Simulation summary

compound; space group; experiment; theory; result
BaYInWO₆; R3m; -; G0W0 from r2SCAN; calculated smallest direct gap from G₀W₀, neglecting the electron–hole interaction 3.13 eV
FePd₄; I4/m; -; r2SCAN; net spin moment 0.92 μB/atom
dimorphite (tetraarsenic trisulfide); -; bulk modulus 17 GPa (β, 298 K, isothermal); r2SCAN+rVV10; bulk modulus B0 11 GPa
gamma-Y2Si2O7; P21/c; density 4.04 g/cm³ (γ, theoretical (X-ray) density); r2SCAN; "density ρ 4.05 g cm⁻³; energy relative to competing phases -22 meV/atom; cohesive energy 6.91 eV atom⁻¹"